First-principles data

GGA-PBEsol predicts that GeSi3O8 [C2, No. 5] has a unit cell dimension a of 7.114 Å, a lattice parameter b of 7.108 Å and a c of 7.008 Å.